Relaxed structures from a DFT study of Ir on Sb's site in BiSbTe3 (P2/m)

They can include metastable forms and reference structures, such as a clean host or a free molecule. Learned potentials proposed many of the starting structures, and made any amorphous part.

A periodic cell (Bi10IrSb9Te30), relaxed in r2SCAN+rVV10 with forces of up to 0.16 eV/Å left:
50
Lattice="-7.5259 8.6777 0.0044 5.0161 4.3389 10.3884 2.5098 8.6777 -10.3928" pbc="T T T"
Sb 1.299 10.863 -8.47
Bi -2.536 13.023 -8.43
Te 0.078 8.698 -6.701
Te 0.115 13.024 -6.749
Te 3.711 10.852 -6.642
Te -3.866 15.22 -6.628
Te -1.182 6.524 -3.781
Te -1.23 15.162 -3.781
Te -5.067 13.041 -3.72
Te -0.893 10.855 -3.454
Te 2.277 8.957 -3.422
Te 2.284 12.72 -3.408
Sb -6.273 10.85 -2.059
Bi 5.036 12.98 -2.055
Sb 1.249 6.551 -1.985
Bi -2.495 8.668 -2.044
Bi -2.484 13.024 -2.015
Sb 1.236 15.127 -2.007
Bi -2.512 17.345 -2.043
Ir 1.234 10.843 -1.758
Te 0.132 8.891 -0.19
Te 3.501 10.844 -0.194
Te 0.128 12.789 -0.182
Te -0.009 4.319 -0.021
Te -3.76 6.497 -0.019
Te 3.766 6.521 0.018
Te -3.775 10.834 -0.016
Te 3.755 15.192 -0.024
Te -0.002 17.368 0.001
Te 0.009 21.669 -0.011
Bi 2.492 4.351 2.006
Sb -1.253 6.469 2.018
Bi -5.013 8.713 2.009
Bi 2.495 8.681 2.015
Sb -1.218 10.852 1.957
Sb 6.336 10.903 2.013
Bi 2.52 13.02 1.996
Sb -1.233 15.231 2.059
Te -2.411 8.633 3.672
Te 5.125 8.645 3.682
Te 1.209 10.856 3.738
Te -2.415 13.009 3.668
Te 1.241 15.19 3.746
Te 1.185 6.476 3.761
Te 3.777 6.489 6.578
Te -3.726 10.826 6.61
Te -0.083 8.649 6.662
Te -0.072 13.038 6.654
Bi 2.529 8.666 8.31
Sb -1.256 10.808 8.361

A periodic cell (Bi20IrSb19Te60), relaxed in r2SCAN+rVV10:
100
Lattice="10.0357 4.3389 -10.3972 -2.5098 13.0166 10.3928 12.5419 4.3389 10.384" pbc="T T T"
Te 7.604 4.348 -6.695
Te 11.216 6.514 -6.623
Te 13.86 6.52 -3.747
Te 9.815 4.629 -3.39
Te 6.646 6.515 -3.416
Te 9.814 8.398 -3.367
Bi 5.042 4.353 -1.998
Sb 16.296 6.512 -1.994
Bi 12.548 8.671 -2.003
Sb 8.767 10.812 -1.97
Ir 8.778 6.505 -1.744
Te 7.663 4.571 -0.182
Te 11.008 6.516 -0.18
Te 7.667 8.442 -0.185
Te 3.771 2.169 0.012
Te 3.759 6.512 0.025
Te 15.057 8.68 0.014
Te 11.298 10.863 0.027
Te 7.525 13.026 0.025
Te 11.293 15.192 0.003
Te 7.53 17.353 0.003
Bi 2.489 4.333 2.034
Bi 10.029 4.349 2.022
Sb 6.298 6.511 1.979
Bi 10.027 8.679 2.022
Bi 17.576 8.704 2.007
Sb 13.823 10.865 1.996
Sb 21.338 10.857 2.006
Bi 10.031 13.037 2.044
Bi 17.566 13.026 2.036
Sb 6.306 15.209 1.965
Sb 13.838 15.184 1.953
Bi 10.008 17.375 2.021
Sb 13.853 6.519 2.071
Bi 2.484 8.667 2.054
Sb 6.274 10.883 2.071
Te 5.094 4.343 3.686
Te 16.232 6.513 3.739
Te 5.097 8.678 3.692
Te 12.615 8.686 3.697
Te 5.089 13.003 3.682
Te 12.623 13.039 3.692
Te 20.146 13.023 3.707
Te 12.627 17.393 3.679
Te 1.173 6.486 3.784
Te 8.715 6.516 3.754
Te 8.718 10.857 3.767
Te 16.269 10.859 3.759
Te 8.7 15.227 3.767
Te 16.242 15.197 3.751
Te 3.807 6.502 6.631
Te 11.364 6.511 6.632
Te 3.835 10.846 6.639
Te 11.366 10.853 6.63
Te 11.341 15.199 6.618
Te 18.896 15.165 6.645
Te 7.455 4.339 6.704
Te -0.054 8.639 6.698
Te 7.457 8.681 6.706
Te 14.997 8.699 6.69
Te 7.474 13.05 6.688
Te 15 12.994 6.686
Te 3.842 15.205 6.65
Te 14.992 17.356 6.706
Bi 10.051 8.693 8.349
Bi 10.046 13.032 8.349
Bi 10.048 4.344 8.353
Sb 6.248 6.504 8.394
Sb 13.805 6.526 8.383
Bi 2.516 8.678 8.36
Sb -1.257 10.822 8.405
Sb 6.27 10.88 8.391
Sb 13.795 10.856 8.392
Bi 2.526 13.027 8.362
Bi 17.582 13.012 8.374
Sb 6.265 15.238 8.416
Sb 13.788 15.183 8.394
Bi 17.583 17.349 8.363
Bi 10.033 17.377 8.369
Te 8.782 6.516 10.387
Te 5.027 8.692 10.404
Te 12.544 8.679 10.392
Te 8.788 10.857 10.386
Te 5.016 13.023 10.405
Te 12.545 13.021 10.397
Te 8.791 15.192 10.4
Te 16.299 15.181 10.408
Te 12.542 17.358 10.397
Te 16.31 19.527 10.382
Sb 11.3 10.841 12.397
Bi 7.521 13.016 12.415
Sb 3.763 15.159 12.447
Sb 11.304 15.182 12.386
Bi 15.03 17.326 12.369
Te 10.102 13.021 14.086
Te 6.208 15.196 14.149
Te 10.101 17.365 14.09
Te 13.73 15.198 14.153
Te 8.852 15.174 17.032
Te 12.477 17.351 17.094

A periodic cell (Bi10IrSb9Te30), relaxed in HSE06:
50
Lattice="-7.5259 8.6777 0.0044 5.0161 4.3389 10.3884 2.5098 8.6777 -10.3928" pbc="T T T"
Sb 1.303 10.87 -8.478
Bi -2.542 13.02 -8.459
Te 0.118 13.046 -6.802
Te 0.075 8.688 -6.748
Te 3.712 10.856 -6.695
Te -3.871 15.206 -6.686
Te -1.173 6.52 -3.736
Te -5.078 13.033 -3.691
Te -1.219 15.159 -3.738
Te 2.273 8.96 -3.367
Te -0.877 10.851 -3.394
Te 2.27 12.718 -3.353
Sb -6.269 10.849 -2.056
Sb 1.255 6.555 -1.978
Bi -2.494 8.67 -2.038
Bi -2.479 13.014 -2.01
Bi 5.028 12.977 -2.04
Sb 1.236 15.117 -1.996
Bi -2.52 17.339 -2.024
Ir 1.241 10.838 -1.736
Te 0.148 8.908 -0.203
Te 3.479 10.839 -0.202
Te 0.141 12.76 -0.197
Te -0.009 4.313 -0.014
Te -3.764 6.496 -0.018
Te 3.76 6.519 0.018
Te -3.777 10.832 -0.013
Te 3.755 15.195 -0.015
Te 0.003 17.372 0.003
Te 0.004 21.675 0.002
Bi 2.494 4.358 1.992
Sb -1.252 6.482 2.018
Bi -5.01 8.715 1.993
Bi 2.5 8.684 1.995
Sb -1.217 10.858 1.952
Sb 6.338 10.908 2.002
Bi 2.519 13.021 1.99
Sb -1.243 15.237 2.054
Te -2.412 8.637 3.642
Te -2.407 13.011 3.637
Te 1.188 6.494 3.708
Te 5.13 8.638 3.656
Te 1.202 10.852 3.696
Te 1.213 15.193 3.692
Te 3.787 6.49 6.622
Te -0.084 8.65 6.698
Te -3.726 10.825 6.664
Te -0.079 13.039 6.681
Bi 2.531 8.665 8.327
Sb -1.251 10.8 8.373

A periodic cell (Bi10IrSb9Te30), relaxed in DD-RSH-CAM:
50
Lattice="-7.5259 8.6777 0.0044 5.0161 4.3389 10.3884 2.5098 8.6777 -10.3928" pbc="T T T"
Sb 1.299 10.867 -8.47
Bi -2.536 13.022 -8.438
Te 0.118 13.038 -6.775
Te 0.075 8.69 -6.724
Te 3.712 10.856 -6.663
Te -3.866 15.206 -6.652
Te -1.176 6.522 -3.769
Te -1.224 15.162 -3.771
Te -5.077 13.039 -3.718
Te 2.266 8.966 -3.388
Te -0.87 10.852 -3.416
Te 2.266 12.711 -3.373
Sb -6.271 10.851 -2.061
Bi 5.027 12.978 -2.051
Sb 1.253 6.556 -1.984
Bi -2.496 8.668 -2.049
Bi -2.481 13.018 -2.02
Sb 1.235 15.12 -2.003
Bi -2.52 17.342 -2.036
Ir 1.239 10.84 -1.745
Te 0.143 8.905 -0.204
Te 3.484 10.84 -0.203
Te 0.139 12.767 -0.196
Te -0.009 4.318 -0.018
Te -3.76 6.498 -0.019
Te 3.763 6.519 0.018
Te -3.776 10.833 -0.015
Te 3.755 15.194 -0.018
Te 0 17.367 0.001
Te 0.006 21.672 -0.002
Bi 2.496 4.356 2.006
Sb -1.248 6.481 2.019
Bi -5.009 8.713 2.009
Bi 2.503 8.684 2.009
Sb -1.216 10.854 1.957
Sb 6.334 10.902 2.008
Bi 2.518 13.02 1.997
Sb -1.242 15.232 2.059
Te 1.193 6.491 3.739
Te -2.408 8.635 3.666
Te 5.129 8.641 3.683
Te 1.208 10.851 3.727
Te -2.407 13.006 3.664
Te 1.22 15.192 3.721
Te 3.782 6.49 6.589
Te -3.728 10.826 6.632
Te -0.086 8.653 6.671
Te -0.082 13.042 6.656
Bi 2.528 8.665 8.312
Sb -1.253 10.804 8.367
